We ran HSE06-D3(BJ)//r2SCAN+rVV10 with a CCSD(T) cluster correction on the etch step (*O)3Si(CH3) + HF(g) + NH3(g) → (*O)2SiF(CH3) + *OH + NH3(g) (HF breaking the Si-O back bond, with NH3 as the proton's relay) on amorphous SiO2 slab with 4.1 Si-bound CH3 groups per nm² of surface (at the Si atom initially coordinated to three O at 1.62, 1.64 and 1.67 Å and one C at 1.85 Å, breaking the 1.62 Å bond, 1.45 nm² supercell) (remark: not checked against measurements; a better way to the gas may need less; may include the release of crowding strain; one patch of a glass that a learned potential made; one site of one small amorphous model) and found that its desorption energy of the gaseous product is 0.47 eV.